cubic Pt7Mn [Fm-3m]; DFT (r2SCAN); total magnetic moment per atom 0.00 μB per atom
tetragonal ZrHf2GeO8 [I-42m]; DFT (r2SCAN); density 8.26 g cm⁻³; energy relative to the most stable decomposition products 11 meV/atom; cohesive energy per atom 7.04 eV/atom
MgZn4O5 [P3m1]; DFT (r2SCAN); CB to CB+1 separation ΔE at the CBM k-point 0.71 eV; minimum energy spacing between the highest and second-highest valence bands near the band edge 0.00 eV; minimum eigenvalue of the hole effective-mass tensor 1.46 m₀; splitting between the spin-up and spin-down valence band maxima 0.00 eV; energy separation between the highest and second-highest valence bands at the VBM k-point 0.00 eV
tetragonal MgAg2GeTe4 [I-4], elements: metals; DFT (r2SCAN); lowest antisite pair formation energy 0.18 eV
orthorhombic Y3SbO7 [Cmcm]; hybrid DFT (HSE06); n-type Fermi surface complexity factor Nv*K* from HSE06 0.9; effective mass m* of electrons along the axis of smallest mass from the HSE06 hybrid functional 0.54 m₀; largest principal electron effective mass (HSE06) 0.59 m₀; minimum vertical separation between the two lowest conduction bands near the CBM (HSE06) 1.52 eV; assured electron complexity factor (HSE06) 0.9; assured electron density-of-states effective mass (HSE06) 0.55 m₀
Cs2BaCl4 [I-42d]; hybrid DFT (HSE06); calculated band gap 6.46 eV
CuSn4S8 [F-43m]; r²SCAN+rVV10; total magnetic moment per atom 0.00 μB per atom
alpha-MoCs2O4 [Pnma], (001) facet; r²SCAN+rVV10; surface energy σ 0.30 J/m2
tetragonal La4Ge2Bi [I-42d], (211) facet; r²SCAN+rVV10; surface energy σ 1.01 J/m2
orthorhombic PdLa [Cmcm], (101) facet; DFT (r2SCAN); surface energy σ 0.88 J/m2
IrZn4 [I4/m], (231) surface; DFT (r2SCAN); vacuum work function 4.45 eV
Sc2OsAl [P4/mmm]; r²SCAN+rVV10; volume per atom 17.8 Å³ per atom